Calculated properties

According to r²SCAN, a substitutional sulfur atom neighboring a substitutional boron atom in Ge (at the measured lattice, charge +1, C3v symmetry, atom: the defect's S, with 3 Ge as neighbours) has a highest local vibrational mode (LVM) frequency with only this atom allowed to move of 241 cm⁻¹, a middle principal Einstein frequency of the atom with the rest of the lattice held fixed of 241 cm⁻¹ and a ν̃_E (softest axis, all other atoms fixed) of 185 cm⁻¹.
According to RPA+rSE@PBEsol//r²SCAN+rVV10, Mo(CO)6 on F-functionalized α-cristobalite SiO2(101) (4.9 F per nm²) (coverage 0.61 per nm², intact) (remark: not checked against measurements) has a binding energy to the surface (negative if bound) of -0.47 eV.
According to binary-encounter-Bethe (BEB) theory on G0W0 levels//ωB97X-D3(BJ), gaseous MoCp(NO) (name: (cyclopentadienyl)(nitrosyl)molybdenum) (remark: not checked against measurements; a ground state's spin is unsure; spin-contaminated) has a ⟨σ_ion v⟩ for Maxwellian electrons at kT_e = 2 eV of 1.7e-15 m³/s, a ⟨σ_ion v⟩ for Maxwellian electrons at kT_e = 3 eV of 9e-15 m³/s, a ⟨σ_ion v⟩ for Maxwellian electrons at kT_e = 5 eV of 4.2e-14 m³/s and a ⟨σ_ion v⟩ for Maxwellian electrons at kT_e = 10 eV of 1.8e-13 m³/s.
At the HSE06 on r²SCAN geometries level, an O atom (bonded to 2 In and 1 Zn; 3.32 Å from the defect) at an O vacancy with one H 2.5 Å away (charge -1; as H on metal; the missing O was bonded to 4 In; the metals nearest to the vacant site are In at 1.9 Å, In at 2.0 Å, In at 2.5 Å, In at 2.7 Å and Ga at 3.6 Å) in a-InGaZnO4 at a low density of 5.53 g/cm³ (remark: such values missed their lab check; a learned potential made the glass; metals trap two of the electrons, and in HSE06 such forms are almost never as stable as charge +1; includes a lasting rearrangement of the glass) shows a nuclear quadrupole coupling constant C_Q of ¹⁷O of 4.88 MHz.